First-principles data

Ba2PmUO6 [Fm-3m]; r2SCAN+U; ΔHf: -3.49 eV atom⁻¹
Y2AsO [Pmmn]; r²SCAN; ΔHf: -2.48 eV atom⁻¹
CsCd13 [Fm-3c]; r²SCAN; ΔHf: -0.09 eV atom⁻¹
Cs2CrVBr6 [C2/m]; r2SCAN+U+rVV10; ΔHf: -1.53 eV atom⁻¹
LaMg5Ni [Cmcm]; r²SCAN; ΔHf: -0.13 eV atom⁻¹
Rb2Ce2CdSe6 [C2/m]; r2SCAN+rVV10; ΔHf: -1.54 eV atom⁻¹
LaCuH4 [P21/m]; r²SCAN; ΔHf: -0.45 eV atom⁻¹
ZrBi4 [I-42m]; r2SCAN+rVV10; ΔHf: -0.12 eV atom⁻¹
RbMgMoF6 [Imma]; r2SCAN+U; ΔHf: -3.23 eV atom⁻¹
Sc4Os7Ge6 [Im-3m]; r²SCAN; ΔHf: -0.48 eV atom⁻¹
PdCuAg14 [Amm2]; r²SCAN; ΔHf: 0.01 eV atom⁻¹
La2AgAu [Pmn21]; r²SCAN; ΔHf: -0.58 eV atom⁻¹
Sr2Pt2Cd [Immm]; r²SCAN; ΔHf: -0.81 eV atom⁻¹
Na2Ga2Te3Se [C2]; r2SCAN+rVV10; ΔHf: -0.76 eV atom⁻¹
TaRuIrGa [I-4m2]; r²SCAN; ΔHf: -0.61 eV atom⁻¹
Zr2CoB6 [Pbam]; r²SCAN; ΔHf: -0.76 eV atom⁻¹
indium diiodide [Pnna]; r2SCAN+rVV10; ΔHf: -0.58 eV atom⁻¹
BaMnFeF7 [C2/c]; r2SCAN+U; ΔHf: -3.24 eV atom⁻¹
Ba4PdGa3 [Pmm2]; r²SCAN; ΔHf: -0.49 eV atom⁻¹
NaUSiO5 [C2/c]; r2SCAN+U; ΔHf: -3.13 eV atom⁻¹
C14H15ClN2O [P-1]; r2SCAN+rVV10; ΔHf: -0.18 eV atom⁻¹
C24H28F10N2O6 [P-1]; r2SCAN+rVV10; ΔHf: -0.49 eV atom⁻¹
Hg4Br [C2/m]; r2SCAN+rVV10; ΔHf: -0.18 eV atom⁻¹
SrGa2I8 [C2/m]; r2SCAN+rVV10; ΔHf: -0.91 eV atom⁻¹